Simulation summary

Calculations on Rh(chd)(ads) + O(ads) → Rh(ads) + cyclo[CH(O)CHCH2CH2CHCH](ads) on Rh(100) (chd: 1,3-cyclohexadiene) with rev-vdW-DF2 (remark: this method missed its lab check; the saddle is only one stage's, and another may be higher; a lower path, on which other bonds change too, may exist; the barrier may be too low, as DFT didn't follow the whole path; the barrier may be far too high, as the path may not begin at the reactant's lowest pose; DFT didn't follow the whole path) yield a ΔE‡ from the separately adsorbed reactants of 1.66 eV. Calculations on the step in which adsorbed CC(O)CCHO and adsorbed O react to give adsorbed CC(O)CCO and adsorbed OH on Ir(100) with r2SCAN+rVV10//rev-vdW-DF2 (remark: the same calculation in rev-vdW-DF2 missed its lab check; a much lower path may exist) yield a ΔE‡ from the separately adsorbed reactants of 1.65 eV. Calculations on the elementary step Si3H8* + I* → SiH3SiH2SiH2* + HI* on hexagonal MoSi2(10-11) with Si termination with rev-vdW-DF2 (remark: this method missed its lab check; the surface itself rearranges; the barrier may be too low, as DFT didn't follow the whole path) yield a ΔE‡ from the separately adsorbed reactants of 1.24 eV. With RPBE//rev-vdW-DF2, we obtain for the reaction MoO2(acac)2* + O* → MoO2(acac)* + CH3C(O)2CHC(CH3)O* on Mo(110) precovered with 4.6 O per nm² (1.75 nm² cell, acac: acetylacetonate) (remark: the barrier may be too high, as the path starts above the reactants' lowest state; the path may rise further; only an estimate, as no saddle converged) a ΔE‡ from the separately adsorbed reactants of 3.26 eV. Calculations on CH3OH* + O* → CH3O* + OH* on Ru(0001) predosed to 5.9 O per nm² (1.02 nm² of surface per periodic cell) with optB88-vdW//rev-vdW-DF2 (remark: the same calculation in rev-vdW-DF2 missed its lab check on clean surfaces' barriers) yield a ΔE‡ from the separately adsorbed reactants of 0.38 eV, a reverse reaction barrier with respect to separately adsorbed products of 0.05 eV and a TS energy shift, covered minus clean surface, gas-referenced of 0.29 eV. Calculations on the reaction ZrHI3(a) + H(a) → ZrI3(a) + H2(a) on Al-terminated (110) D0₂₃-ZrAl3 with optB88-vdW//rev-vdW-DF2 (remark: the same calculation in rev-vdW-DF2 missed its lab check; the saddle is only one stage's, and another may be higher; a lower path, on which other bonds change too, may exist; DFT didn't follow the whole path) yield a ΔE‡ from the separately adsorbed reactants of 1.13 eV.